Calculated properties

amorphous indium-zinc oxide (1:2 In:Zn), O atom (bonded to 3 In and 1 Zn at 1.98 to 2.15 Å), defect-free, melt-quenched sample 1 | LAK on r2SCAN geometries (remark: such values missed their lab check; a learned potential made the glass) | oxygen-17 quadrupolar coupling C_Q 1.51 MHz